Computed values

## cubic Sn4GeC3 (space group No. 215)
GGA-PBE results
crystal density: 6.269 g/cm³
⟨dNN⟩: 2.300 Å
unit-cell edge length a: 5.367 Å
average distance from Ge to its 4 nearest neighbors: 2.499 Å
average distance from C to its 4 nearest neighbors: 2.271 Å

## trigonal AlGa5As6 (space group No. 157)
GGA-PBE results
crystal density: 4.827 g/cm³
⟨dNN⟩: 2.482 Å
unit-cell edge length a: 7.011 Å
cell length c: 6.668 Å
average distance from Ga to its 4 nearest neighbors: 2.487 Å
average distance from Al to its 4 nearest neighbors: 2.480 Å

## rhombohedral ordered Al0.5In1.5O3 (space group No. 146)
LDA results
crystal density: 6.889 g/cm³
⟨dNN⟩: 1.979 Å
unit-cell edge length a: 5.294 Å
cell length c: 13.93 Å
average distance from In to its 6 nearest neighbors: 2.175 Å
average distance from Al to its 6 nearest neighbors: 1.933 Å

## orthorhombic ordered Sn0.25Ge0.75O2 (space group No. 21)
GGA-PBEsol results
crystal density: 5.688 g/cm³
⟨dNN⟩: 1.911 Å
unit-cell edge length a: 5.366 Å
unit-cell parameter b: 9.396 Å
cell length c: 5.380 Å
average distance from Sn to its 6 nearest neighbors: 2.033 Å